Calculations on a dangling bond on a Si atom back-bonded to three Si, near the interface between SiO2 and Si-strained Si0.75Ge0.25(001) (0.8 Å into the Si0.75Ge0.25 from interface 2, total charge +1, reaction: Si-H → H in one of that atom's back bonds) with HSE (remark: one path at one site in one model; the products have a lower arrangement; this method missed its lab check) yield an E_TS − E_FS of 0.25 eV.
With r²SCAN+rVV10, we obtain for P at the coincidence interface of Rh(111) with two sheets of graphene (interfacial area of 0.81 nm² per solute, 13:16 surface-cell matching, rotated 13.9°, strains of -1.6% and -1.6% applied to the graphene) (remark: not checked against measurements; an idealized interface, with no sites tried inside the graphene) a min E_seg vs. substitutional solute in bulk Rh (E_seg < 0: segregation favored) of -1.29 eV.
Calculations on the Mg_Zn–N_O complex in monoclinic InGaZnO4 (P2/m) (ordered cation arrangement, at the O site with 2 Ga and 2 Zn nearest neighbours, mean distance 2.03 Å, net magnetization 1 μB in charge state +2 and 0 μB in charge state +1, metastable structure in charge state +2) with HISS + one-dimensional multiphonon theory with HSE06 coupling (remark: one charge is never the lowest (negative U); the pair isn't bound at some charges; other routes probably dominate; depends on where the coupling is taken; such values missed their lab check badly, and real capture can be far faster) yield a direct nonradiative multiphonon electron capture cross section at room temperature, initial charge state +2 of 5.5e-16 cm².
Calculations on the etch step (*O)3Si(OH) + HF(g) + NH3(g) → (*O)3SiF + H2O(g) + NH3(g) (HF replacing OH, with NH3 as the proton's relay) on amorphous SiO2 with 1.4 free OH per nm² (at the Si that starts bonded to O at 1.62, O at 1.64, O at 1.64 and O at 1.66 Å, whose 1.62 Å bond breaks, 1.45 nm² cell) with r²SCAN+rVV10 (remark: this method missed its lab check on barriers; a higher saddle may lie on the way; a lower path may exist; one patch of a glass that a learned potential made; one site of one small amorphous model; other bonds change too; the barrier may be largely the molecule's release from another site; the saddle covers only part of the step; the surface is metastable, as it has a lower form) yield a reaction barrier measured from the adsorbed initial state of 1.35 eV, a barrier height relative to the separated reactants of -0.82 eV and an overall barrier height (greatest energy of any state above any preceding one, desorption steps included) of 2.40 eV.